Simulation summary

| formula | symmetry | case | method | remark | result |
|---|---|---|---|---|---|
| Ge$_{2}$Mg$_{2}$SeS$_{2}$Te | Cm | - | DFT (PBEsol) | - | cell volume per atom 21.0 Å3/atom |
| VMo2B2 | P4/mbm | (101) surface, 6.9 Å film | r²SCAN+SOC | - | DOS within ~0.2 eV of E$_{F}$ 0.549 states/eV per atom |
| PtCuAl$_{6}$ | Pmmm | zinc substituting for aluminum (ZnAl) (site 1 of 3), 1 in every 24 substituted | TM | doubtful: the cell isn't fully relaxed | DOS within ~0.4 eV of E$_{F}$ 0.371 states/eV per atom |
| FeCoNi | Pnma | (001) surface, 14.9 Å film | DFT (PBEsol) | - | mean NN distance 2.407 angstrom; film thickness (nucleus to nucleus) 13.43 angstrom; shortest interatomic distance 2.347 angstrom |
| Cr$_{3}$CoTe$_{4}$Br$_{4}$ | P1 | - | HISS | doubtful: it includes the strain energy of another functional's geometry | mixing energy relative to CoTeBr and CrTeBr in the C2/m structure -14.01 meV per atom |
| Fe6ZnInN2 | Fm-3m | neutral In vacancy, 40-atom cell | HSE06 hybrid DFT | - | DOS within ~0.4 eV of E$_{F}$ 0.285 states/eV per atom; spin polarization P close to the Fermi level -65.15 %; net spin magnetic moment per cell 58.81 μB; largest local spin magnetic moment μ$_{spin}$ 2.547 μB |
| Zr$_{4}$NiZn$_{3}$ | P4/mmm | (110) surface, thickness t = 4.6 Å | HSE06 hybrid DFT | doubtful: it includes the strain energy of another functional's geometry | E$_{surf}$ 1.73 J m⁻² |
| Y$_{5}$Al$_{3}$C$_{4}$ | P4/mbm | - | HISS | - | DOS within ~0.4 eV of E$_{F}$ 0.207 states/eV per atom |
| RbMgSb | P4/nmm | (100) surface, 17.0 Å film | TM | - | theoretical lowest direct bandgap 1.032 eV |
| Au4In3Sb3 | P3m1 | Cd substituting for Au (site 3 of 4), 8.33% Cd | vdW-DF-cx | doubtful | DOS within ~0.4 eV of E$_{F}$ 0.368 states/eV per atom |
| Hf2CSb | R-3m | N substituting for C, 1 in 7 | BEEF-vdW | - | DOS within ~0.4 eV of E$_{F}$ 0.544 states/eV per atom |
| RuCu$_{5}$ | Pm | - | HSE06 hybrid DFT | - | cell volume per atom 12.3 Å3/atom |
| Nb$_{3}$Au$_{2}$ | I4/mmm | gallium substituting for gold (GaAu), 1 in every 10 substituted | DFT (PBEsol) | - | DOS within ~0.4 eV of E$_{F}$ 0.605 states/eV per atom |
| CaMgSc2Zn4 | R-3m | (10-10) surface, 5.4 Å film | HSE06 hybrid DFT | - | WF 3.10 eV |
| Mg8O2AsS5 | Cc | middle pair | PBEsol+D3 | doubtful: it includes the strain energy of another functional's geometry | pair association energy (negative favors association) -0.135 eV |
| WIr$_{8}$ | I4/mmm | (001) surface, thickness t = 5.8 Å | vdW-DF3-opt1 | doubtful: it includes the strain energy of another functional's geometry | E$_{surf}$ 3.61 J m⁻² |
| TaMnPt2 | I4/mmm | (100) surface, 3.9 Å film | PBEsol+SOC | - | largest local spin magnetic moment μ$_{spin}$ 3.908 μB; maximum on-site orbital magnetic moment (absolute value) 0.026 μB |
| Ir3WO8 | Immm | - | SCAN | - | DOS within ~0.4 eV of E$_{F}$ 0.418 states/eV per atom |
| GeSb$_{4}$STe$_{6}$ | P$\bar{3}$m1 | titanium substituting for antimony (TiSb) (next to 6 Te), 1 in every 16 substituted | PET-OMat-S (machine-learned potential) | doubtful: it includes the strain energy of another functional's geometry | energy of substitution -1.32 eV |
| Sr$_{5}$As$_{3}$ | P6$_{3}$/mcm | silicon substituting for arsenic (SiAs), 1 in every 12 substituted | r²SCAN+D3(BJ)-ATM | - | DOS within ~0.4 eV of E$_{F}$ 0.242 states/eV per atom |
| Li$_{2}$CuRhO$_{4}$ | P2/m | - | DFT (PBEsol) | - | DOS within ~0.4 eV of E$_{F}$ 0.465 states/eV per atom; spin polarization P close to the Fermi level -2.30 %; largest local spin magnetic moment μ$_{spin}$ 0.328 μB |
| HfSSe | C2/m | sheet, layer number N = 1 | r2SCAN meta-GGA | - | ionization energy 6.12 eV |
| MgZn$_{7}$S$_{7}$Te | P1 | indium substituting for zinc (InZn) (site 3 of 7), 1 in every 14 substituted | r2SCAN meta-GGA | - | energy of substitution 1.96 eV |
| M-carbon (C) | C2/m | neutral interstitial lithium atom (Li$_{i}$), 32-atom supercell, referenced to the pure elements | DFT (PBEsol) | doubtful | defect formation enthalpy ΔH$_{f}$ 4.95 eV |
| Zn$_{3}$Cd$_{2}$S$_{4}$Se | P1 | - | SevenNet-0+D3(BJ) (machine-learned potential) | - | bulk elastic modulus 66 GPa |
| Fe2NiW | P4/mmm | - | r2SCAN meta-GGA | - | DOS within ~0.4 eV of E$_{F}$ 0.648 states/eV per atom; largest local spin magnetic moment μ$_{spin}$ 1.729 μB; mixing energy relative to Fe$_{3}$W and Ni$_{3}$W in the Pm$\bar{3}$m structure -87.24 meV per atom |
| Zr$_{2}$Ir$_{6}$B | Fm$\bar{3}$m | (111) surface, thickness t = 4.6 Å | r²SCAN+SOC | doubtful: it includes the strain energy of another functional's geometry | E$_{surf}$ 2.48 J m⁻² |
| MgZnS$_{2}$ | Pnma | (100) surface, thickness t = 9.4 Å | mBEEF | - | electron affinity χ 3.23 eV |
| Ta$_{2}$NbO$_{6}$ | P4$_{2}$/mnm | neutral vacant tantalum site (VTa), 36 atoms per supercell | r²SCAN+SOC | - | DOS within ~0.4 eV of E$_{F}$ 0.234 states/eV per atom |
| Fe3Co2Pt2Ni5 | Pmm2 | - | DFT (PBEsol) | - | DOS within ~0.4 eV of E$_{F}$ 0.849 states/eV per atom; spin polarization P close to the Fermi level -42.35 %; largest local spin magnetic moment μ$_{spin}$ 2.924 μB |
| Hf$_{5}$MoCu$_{2}$ | Fmmm | - | BEEF-vdW | - | DOS within ~0.4 eV of E$_{F}$ 0.988 states/eV per atom |
| Mo$_{5}$Cr$_{3}$N$_{8}$ | P3m1 | - | optB88-vdW | - | DOS within ~0.4 eV of E$_{F}$ 0.575 states/eV per atom |